First-principles data

* a perfect crystal of bcc Mo, pulled normal to (114) at 0 K with the lateral lattice held and no shear, in its smallest cell, which allows no slip: RPBE (remark: not checked against measurements) ideal tensile strength (maximum normal stress) 37.2 GPa
* Si [Fd-3m], in tension along [100], other stresses relaxed: r2SCAN (remark: this method missed its lab check) tensile σ_ideal (first true-stress peak) 30.6 GPa, ideal strength to Young's modulus ratio 0.225
* GaN [P63mc], ordered alloy with Sc on 1 of 2 Ga sites, wurtzite structure, neutral GaScN2 cell of symmetry P3m1, Sc fills whole (0001) planes, in tension along [0001], other stresses relaxed: r2SCAN (remark: not checked against measurements; earlier instabilities weren't tested) tensile σ_ideal (first true-stress peak) 27.7 GPa, critical engineering strain εc at peak tensile stress 18.9 %, change in ideal tensile strength relative to the pure host -19.9 %
* aluminum nitride [P6_3mc], ordered alloy with Fe on 1 of 8 Al sites, WZ structure, P3m1 Al7FeN8 cell, charge state q = 0, tension ∥ [0001], other σij = 0: HSE06 on r2SCAN geometries (remark: not checked against measurements; earlier instabilities weren't tested) tensile σ_ideal (estimated at r2SCAN ε_peak) 40.8 GPa
* P segregated interstitially to the Σ9 (114)[1-10] STGB in bcc W, P boundary coverage Γ = 1/(0.21 nm²), extension normal to the boundary at 0 K with the in-plane lattice clamped, bicrystal with 34 sites, least width 4.5 Å and 13 Å between adjacent boundaries: RPBE (remark: not checked against measurements; usually a few % past an instability) ideal tensile strength (maximum normal stress) 25.8 GPa